Calculated properties

When PdNi4 (space group R-3m) is calculated with GGA-PBEsol, the lattice constant a is 2.545 Å, the lattice constant c is 30.48 Å, the density is 9.942 g/cm³, the mean distance to the nearest neighbour is 2.454 Å and the shortest distance between two atoms is 2.431 Å. When the (010) facet of Al3InP2Sb2 (space group Cm) (8.4 Å thick) is calculated with HSEsol, the calculated smallest direct gap is 1.917 eV. When a neutral Sb vacancy in BSbO4 (space group I-4) (24-atom cell) is calculated with GGA-PBEsol, the net spin moment of the cell is 4.997 μB and the largest spin moment on one atom is 0.919 μB. We ran GGA-PBEsol on CoCu (space group P2/m) and found that its volume is 11 Å³/atom. We ran PET-OMAD-S (machine-learned potential) on a 2D form of GeIBr (remark: doubtful: the cell and its end members may not have kept one structure) and found that its energy of mixing from GeI2 and GeBr2 as such sheets is 2.055 meV/atom. When a B_Ge center in GST124 (GeSb2Te4) (space group R3m) (1/4 substitution) is calculated with rev-vdW-DF2, the calculated widest gap near the Fermi level is 0.412 eV and the calculated gap between filled and empty levels is 0.000 eV. We ran PET-OMat-S+D3(BJ) (machine-learned potential) on B substituting for Zn in Mg2CdZnO4 (space group Pmm2) (1 in 4) and found that its substitution energy is 0.3 eV. When a 2D form of ordered In0.5Ga0.5Se (space group Pm) (2 ML) is calculated with r2SCAN+D4, the electron affinity is 4.2 eV. We ran GGA-PBEsol on Sr5Ta2Nb2O15 (space group P-3m1) and found that its hole mass (harmonic mean over directions) is 1.412 m_e, its shear modulus (Hill average) is 52.78 GPa, its Young's modulus (Hill average) is 139.7 GPa, its elastic constant C11 is 249.1 GPa, its elastic constant C12 is 89.59 GPa and its elastic constant C13 is 79.40 GPa. We ran GGA-PBEsol on the (010) surface of Ni2GeSi (space group P21/m) (6.8 Å film) (remark: doubtful: it includes the strain energy of another functional's geometry) and found that its surface energy is 1.8 J/m2. When Sr4Zr3SnO12 (space group P4/m) is calculated with SevenNet-0+D3(BJ) (machine-learned potential), the volume is 14 Å³/atom. When the (11-20) facet of AgCuAl2 (space group R3m) (5.8 Å thick) is calculated with r²SCAN, the calculated band gap is 0.0 eV. When Ta substituting for W (site 2 of 3) in WMoSi4 (space group P2) (1 in 6) is calculated with r²SCAN, the substitution energy is -0.6 eV. When ordered Mg0.6Zn0.4O (space group R-3m) is calculated with HSE06+D4, the calculated widest gap near the Fermi level is 4.438 eV and the calculated gap between filled and empty levels is 4.438 eV. We ran PBE+D3(BJ) on a 2D form of ordered Hf0.5Zr0.5S2 (space group P21/m) (2 ML) and found that its ionization potential is 6.3 eV. When RuNi2Si6 (space group P-3m1) is calculated with GGA-PBE, the density of states within about 0.4 eV of the Fermi level is 0.290 states/eV per atom. When Ga2Al2N2AsP (space group P2) is calculated with GGA-PBE (remark: doubtful), the density of states within about 0.4 eV of the Fermi level is 0.091 states/eV per atom. We ran PBE+D3(BJ) on a 2D form of HfZrSnSe6 (space group P312) (2 ML) (remark: doubtful) and found that its work function is 5.7 eV. When Li2ClF (space group P4/mmm) is calculated with r2SCAN+D3(BJ)-ATM, the highest zone-centre vibration of the computed cell is 528.6 cm⁻¹. We ran SevenNet-l3i5 (machine-learned potential) on ZrSiC2 (space group P63mc) and found that its bulk modulus is 143 GPa. We ran GGA-PBE on the (11-20) facet of In3TeSeS (space group P3m1) (6.2 Å thick) and found that its density of states within about 0.2 eV of the Fermi level is 0.189 states/eV per atom. We ran LDA (VWN) on a W_Zr center in HfZr2TiN4 (space group P4/mmm) (with 25% tungsten) and found that its density of states within about 0.4 eV of the Fermi level is 0.370 states/eV per atom. When InGaN2 (space group Cm) is calculated with GGA-PBEsol, the mean distance from In to its 4 nearest neighbours is 2.133 Å. We ran MACE-MPA-0 (machine-learned potential) on a 2D form of SbGaSe2Te (space group R3m) (2 ML) (remark: doubtful: it includes the strain energy of another functional's geometry) and found that its cleavage energy is 0.0 J/m2.